Q: What does DFT-HSE06 give for cubic Rb₂BiNbO₆ in Fm3̄m, No. 225?
A: The calculated minimum vertical gap between the valence and conduction bands is 1.79 eV, the D_calc is 6.85 g/cm3 and the energy relative to the most stable decomposition products is 101 meV/atom.

Q: What does DFT-r2SCAN give for orthorhombic LaNiP₂ in Pnma, No. 62?
A: The E_f is -1.10 eV atom⁻¹.